r2SCAN+rVV10 shifted to the HSE06 gap run on InAlP2Se8 (P222, #16) finished: static refractive index n(0) = 2.34, high-frequency dielectric constant = 5.49, index of refraction at 589 nm = 2.50, birefringence in the long-wavelength limit = 0.140, refractive-index anisotropy at 589 nm = 0.123, lowest photon energy with direct absorption coefficient α_dir ≥ 1 μm⁻¹ = 2.92 eV
r2SCAN+rVV10 run on Ba3As2S8 (P2_1/c, #14) finished: energy above the hull (EAH) = 0.0 meV atom⁻¹, E_coh = 4.21 eV/atom, mass density = 3.91 g/cc
r2SCAN run on Ta2Pt9Zn (P4/mmm, #123) finished: imaginary dielectric function ε_2 (interband only) at 0.5 eV = 11, imaginary dielectric function ε_2 (interband only) at 0.75 eV = 19, imaginary dielectric function ε_2 (interband only) at 1 eV = 36, imaginary dielectric function ε_2 (interband only) at 1.25 eV = 40, imaginary dielectric function ε_2 (interband only) at 1.5 eV = 35, imaginary dielectric function ε_2 (interband only) at 2 eV = 33
r2SCAN run on Ca2CuGeSi2 (Fmmm, #69) finished: imaginary dielectric function ε_2 (interband only) at 0.5 eV = 13, imaginary dielectric function ε_2 (interband only) at 0.75 eV = 15, imaginary dielectric function ε_2 (interband only) at 1 eV = 18, imaginary dielectric function ε_2 (interband only) at 1.25 eV = 9.3, imaginary dielectric function ε_2 (interband only) at 1.5 eV = 8.0, imaginary dielectric function ε_2 (interband only) at 2 eV = 14
r2SCAN run on Hf3Ni7 (P-1, #2) finished: computed E_g = 0.00 eV
r2SCAN run on MgAg14Ge (Amm2) finished: computed E_g = 0.00 eV
HSE06 run on Li2CoAgH6 (P-3m1) finished: computed E_g = 2.44 eV
r2SCAN run on Li2MgTi9O20 (Pm, #6) finished: enthalpy of formation = -3.23 eV/atom
r2SCAN run on CuGe12Si16P3 (P1, #1) finished: enthalpy of formation = 0.02 eV/atom
r2SCAN run on Y2Ir3CuGa4 (P-4m2, #115) finished: real part of the dielectric function at 633 nm = -6.1, imaginary part of the dielectric function at 633 nm = 15
r2SCAN run on PtAu2F8 (P2_1/c, #14) finished: minimum Pt–F interatomic distance = 1.95 Å, minimum Au–F interatomic distance = 2.00 Å
r2SCAN run on Rh8Pt2Sn (C2/m, #12) finished: volume-normalized absorption cross section of a small nanosphere in water (400–700 nm) = 9.0 μm²/μm³, volume-normalized absorption cross section of a small nanosphere in water (700–1350 nm) = 1.8 μm²/μm³